{"formula": "otherwise H-covered Si(001)-2×1 under +1.5% in-plane strain", "case": "reaction Cl* + H* → HCl(g) (recombinative desorption) with one atom from each of two neighbouring top atoms that aren't dimerised (SiH-Cl and SiH-H), 2.44 nm² cell", "xc": "RPBE//r²SCAN+rVV10", "remark": "r2SCAN+rVV10 missed its lab check on barriers; a lower path may exist", "E_act [eV]": 2.04, "Eb,rev referenced to the adsorbed products [eV]": 1.49}
{"formula": "α-cristobalite SiO2(101) with 4.9 Q3 silanols (single Si-OH) per nm²", "case": "reaction O-MoCl2(OH)2* + H2O → O-MoCl(OH)3* + HCl (co-reactant's ligand exchange; following O-H* + MoCl5 → O-MoCl4* + HCl and then O-MoCl4* + H2O → O-MoCl3(OH)* + HCl and then O-MoCl3(OH)* + H2O → O-MoCl2(OH)2* + HCl; the grafted Mo is bonded to one O of the surface), 1.63 nm² cell", "xc": "ωB97M-V//r²SCAN+rVV10 with a CCSD(T) cluster correction", "remark": "r2SCAN+rVV10 missed its lab check on barriers; a lower path may exist; other bonds change too", "activation energy from the adsorbed state [eV]": 0.87, "apparent barrier referenced to separated reactants [eV]": 0.06, "reverse activation energy from an intermediate [eV]": 0.65, "overall kinetic barrier for reaction and desorption (largest cumulative climb between any state and a later one) [eV]": 1.01}